1. alpha-SnSe in Pnma: ensemble Monte Carlo (on r2SCAN's valleys corrected by HSE06) (remark: with couplings borrowed from higher states) electron drift velocity reduction from E_peak to 2E_peak 13 %, peak drift velocity vp of electrons 0.60 10⁷ cm/s, applied field needed to bring electrons to 90% of their highest drift velocity 45 kV/cm, μe along the field (Monte Carlo) 150 cm2/V·s, average energy per electron in an electric field of 100 kV/cm 0.471 eV, mean electron velocity over the first 50 nm of travel (E = 100 kV/cm) 0.97 10⁷ cm/s
2. MgBaTe2 in Pnma: ensemble Monte Carlo (on r2SCAN's valleys corrected by HSE06) electron drift velocity reduction from E_peak to 2E_peak 29 %, peak drift velocity vp of electrons 0.62 10⁷ cm/s, applied field needed to bring electrons to 90% of their highest drift velocity 120 kV/cm, μe along the field (Monte Carlo) 51 cm2/V·s, field strength at which the electron drift velocity vd peaks 150 kV/cm, average energy per electron in an electric field of 100 kV/cm 0.085 eV
3. AgZn2GaS4 in I-42m: ensemble Monte Carlo (on r2SCAN's valleys corrected by HSE06) electron drift velocity reduction from E_peak to 2E_peak 35 %, peak drift velocity vp of electrons 1.90 10⁷ cm/s, applied field needed to bring electrons to 90% of their highest drift velocity 47 kV/cm, μe along the field (Monte Carlo) 580 cm2/V·s, field strength at which the electron drift velocity vd peaks 63 kV/cm, average energy per electron in an electric field of 100 kV/cm 0.797 eV
4. wurtz-stannite HgCu2SiS4: ensemble Monte Carlo (on r2SCAN's valleys corrected by HSE06) electron drift velocity reduction from E_peak to 2E_peak 22 %, peak drift velocity vp of electrons 1.39 10⁷ cm/s, applied field needed to bring electrons to 90% of their highest drift velocity 37 kV/cm, μe along the field (Monte Carlo) 450 cm2/V·s, field strength at which the electron drift velocity vd peaks 53 kV/cm, average energy per electron in an electric field of 100 kV/cm 0.421 eV
5. InMgAgSe3 in Cm: ensemble Monte Carlo (on r2SCAN's valleys corrected by HSE06) electron drift velocity reduction from E_peak to 2E_peak 27 %, peak drift velocity vp of electrons 1.79 10⁷ cm/s, applied field needed to bring electrons to 90% of their highest drift velocity 22 kV/cm, μe along the field (Monte Carlo) 910 cm2/V·s, field strength at which the electron drift velocity vd peaks 30 kV/cm, average energy per electron in an electric field of 100 kV/cm 0.867 eV